[r2SCAN] FeCoIr2Be2Si2 (space group P-4m2): absorption of a small sphere in water (400 to 700 nm) = 13 μm²/μm³, absorption of a small sphere in water (700 to 1350 nm) = 7.5 μm²/μm³
[r2SCAN] LiP2Pd2Y (space group P-3m1, No. 164): absorption of a small sphere in water (400 to 700 nm) = 24 μm²/μm³, absorption of a small sphere in water (700 to 1350 nm) = 11 μm²/μm³
[r2SCAN] Cu2Mg4Y3 (space group C2/m, No. 12): absorption of a small sphere in water (400 to 700 nm) = 24 μm²/μm³, absorption of a small sphere in water (700 to 1350 nm) = 5.3 μm²/μm³
[r2SCAN] La2Ag4Ga3Sn (space group P-4m2): absorption of a small sphere in water (400 to 700 nm) = 21 μm²/μm³, absorption of a small sphere in water (700 to 1350 nm) = 6.1 μm²/μm³